compound, space group, case, theory, remark, result
rock-salt lanthanum monoselenide, Fm-3m, "under biaxial strain of +1.5% in the (001) plane, other dimensions fixed", PBEsol, -, "basal-plane ρλ 12.35 10⁻¹⁶ Ω m²; bulk resistivity × MFP, c direction 11.55 10⁻¹⁶ Ω m²; energy difference ΔE with respect to the unstrained lattice 7.733 meV/atom; average in-plane stress (tensile positive) 2.882 GPa"
AlB3As4, P-43m, -, PBE, doubtful: it includes the strain energy of another functional's geometry, AlAs–BAs mixing energy (F-43m endmembers as reference) 205.8 meV/atom
potassium telluride (K2Te), Fm-3m, "under biaxial strain of +2% in the (001) plane, other dimensions fixed", GW (G0W0@PBEsol), -, calculated direct band gap 3.584 eV
HfVCSi, P4/mmm, fixed HfZrCSi cell, PBEsol, -, mean NN distance 2.496 Å; mean bond length between the V site and its 6 nearest neighbours 2.501 Å
rock-salt HfC, Fm-3m, -3% uniaxial strain along [001], PBEsol, without LO-TO splitting, highest optical phonon frequency at Γ 550 cm-1
InSbNAs, P3m1, -, LDA, -, atomic volume 21.8 Å^3/atom
Zr2TiC3 (zirconium titanium carbide), I4/mmm, -, PET-OMAD-S (machine-learned potential), -, atomic volume 11.9 Å^3/atom
zinc metasilicate (ZnSiO3), R-3c, -, PBEsol, -, reciprocal of the direction-averaged inverse hole effective mass 1.666 m0; polycrystalline shear modulus in the Voigt-Reuss-Hill approximation 41.51 GPa; VRH Young's modulus 112.2 GPa; second-order elastic constant C11 250.6 GPa; second-order elastic constant C12 133.5 GPa